Calculated properties

Task: estimate the DFT-LDA result for ZrCl4 (P2/c) (remark: doubtful).
Answer: hole mass (harmonic mean over directions) 1.399 m_e

Q: What does PW91 give for ZnCdHg2S4 (Pm) (1 + 1 superlattice)?
A: The hole mass (harmonic mean over directions) is 0.174 m_e.

Q: What does r2SCAN+SOC give for Th₂N₂BrCl (P4mm) (1/1 superlattice)?
A: The hole mass (harmonic mean over directions) is 1.139 m_e.

Task: estimate the r2SCAN meta-GGA result for marcasite-type OsP2 (Pnnm) (remark: doubtful).
Answer: hole mass (harmonic mean over directions) 0.931 m_e

Q: What does GGA-PBEsol give for SnCsClIBr (Pmmm) (1/1 superlattice)?
A: The hole mass (harmonic mean over directions) is 0.350 m_e.

Task: estimate the GGA-PBEsol result for TaNaO₃ (Amm2) (remark: doubtful).
Answer: hole mass (harmonic mean over directions) 1.607 m_e

Q: What does rev-vdW-DF2 give for SnZrS₂Se₂ (P3m1)?
A: The hole mass (harmonic mean over directions) is 0.607 m_e.

Task: estimate the PBEsol+U result for tausonite (TiSrO₃) (remark: doubtful).
Answer: hole mass (harmonic mean over directions) 1.093 m_e